PBEsol run on La2O7Pt2 (space group Fd-3m, #227) finished: volume = 13 Å³ per atom
PBEsol run on NbO8Ta2V (space group Pm, #6) finished: spin polarisation near the Fermi level = 34.26 %, largest spin moment on one atom = 1.451 μB